Computed values

formula, space group, case, functional, result
Ag₃SnTe₃(011̄2) surface, "R3̄, no. 148", -, r²SCAN+rVV10, workfunction 5.07 eV
NaCaMnH₆, "F4̄3m, no. 216", -, r²SCAN+rVV10, V/N 9.9 Å³ per atom
GdIrCu, Imma, -, r²SCAN+rVV10, V/N 16.9 Å³ per atom
TbTaO₄, "C2/c, no. 15", -, "the study of doping limits (r²SCAN, against HSE06's band edges)", n-type doping limit (E_CBM − EF) 0.48 eV; E_pin(p-type) − E_VBM 1.10 eV
Er2Sn2O7, Fd-3m, -, DFT (r2SCAN), V/N 12.5 Å³ per atom
La₃IrPt, "C2/m, no. 12", -, DFT (r2SCAN), crystal density 8.59 g/cm³; signed distance to the hull of all other phases (positive above) 28 meV atom⁻¹; atomisation energy per atom 5.81 eV per atom; DOS at EF 0.67 per eV per atom
CaAg₂Se₂, "P3̄m1, no. 164", -, rev-vdW-DF2, computed band-gap energy 0.49 eV
BaPbF₆, "R3̄m, no. 166", -, hybrid DFT (HSE06), computed band-gap energy 5.32 eV
HfCr2, Fd-3m, -, DFT (r2SCAN), G 68 GPa; Young modulus 150 GPa
KNaSe, "Pnma, no. 62", -, r²SCAN+rVV10, computed band-gap energy 2.78 eV
Sc₂HfN₃, "C2/m, no. 12", -, "r²SCAN+rVV10, for its lowest face", surface energy 1.78 J/m²; work function 2.05 eV
CdSc₂Se₄, "Fd3̄m, no. 227", neutral vacant Cd site, r²SCAN+rVV10, change in total supercell magnetisation on introducing a vacancy 0.00 Bohr magnetons
CaCoOTe, "P6₃mc, no. 186", -, hybrid DFT (HSE06), computed band-gap energy 2.01 eV
Mg₂MnGa₃(001) surface, "Cmcm, no. 63", -, DFT (r2SCAN), surface energy γ 0.97 J/m²
Cr3Ni5, Cmmm, -, DFT (r2SCAN), crystal density 8.22 g/cm³; signed distance to the hull of all other phases (positive above) 34 meV atom⁻¹; atomisation energy per atom 4.16 eV per atom; DOS at EF 0.93 per eV per atom
Zr2Nb3Re, R-3m, (20-25) surface, DFT (r2SCAN), surface energy γ 2.53 J/m²